Task: estimate the AM05 result for tetragonal Co$_{2}$Ni$_{2}$GeSi (P4mm, tetragonal).
Answer: D(E) averaged from about 0.2 eV below to about 0.2 eV above E$_{F}$ 1.227 states/eV per atom, degree of spin polarisation around E$_{F}$ -26.08 % and maximum local spin moment 0.228 Bohr magnetons

Q: What does HSE give for NbIr2Cu (I4/mmm)?
A: The D(E) averaged from about 0.2 eV below to about 0.2 eV above E$_{F}$ is 0.374 states/eV per atom and the average v$_{F}$ is 7.003 10⁵ m/s.

Q: What does r²SCAN give for tetragonal Ba$_{2}$IrAuN (P4/mmm, tetragonal)?
A: The D(E) averaged from about 0.2 eV below to about 0.2 eV above E$_{F}$ is 0.380 states/eV per atom.

Task: estimate the HSE result for hexagonal Hf$_{2}$CP (P6$_{3}$/mmc, hexagonal).
Answer: D(E) averaged from about 0.2 eV below to about 0.2 eV above E$_{F}$ 0.313 states/eV per atom

Q: What does revTPSS give for monoclinic Pb$_{2}$Ge$_{3}$ (C2/m, monoclinic) (lattice parameters set to Sn$_{2}$Ge$_{3}$ values)?
A: The D(E) averaged from about 0.2 eV below to about 0.2 eV above E$_{F}$ is 0.132 states/eV per atom.

Task: estimate the SG4 result for hexagonal MgLaCu$_{2}$ (P6$_{3}$/mmc, hexagonal).
Answer: D(E) averaged from about 0.2 eV below to about 0.2 eV above E$_{F}$ 0.825 states/eV per atom

Q: What does HSE give for tetragonal Zr$_{4}$CdGa (I422, tetragonal) (uniaxial strain ∥ [110]: +2%)?
A: The D(E) averaged from about 0.2 eV below to about 0.2 eV above E$_{F}$ is 0.589 states/eV per atom, the strain energy is 3.537 meV per atom and the uniaxial tensile stress (negative in compression) is 2.605 GPa.

Task: estimate the r²SCAN result for tetragonal Sc$_{2}$IrSn (P4/mmm, tetragonal).
Answer: D(E) averaged from about 0.2 eV below to about 0.2 eV above E$_{F}$ 0.540 states/eV per atom, isotropically averaged Drude plasma energy 3.958 eV, in-plane Drude plasma frequency 3.656 eV, intraband plasma frequency ω$_{p}$ (E ∥ c) 4.503 eV, orientation-averaged ρλ product 15.80 10⁻¹⁶ Ω m² and ab-plane ρ × λ 18.00 10⁻¹⁶ Ω m²